Calculated properties

At the r²SCAN level, CsSrF3 (space group Pnma) shows a total magnetic moment per atom of 0.00 μB/atom.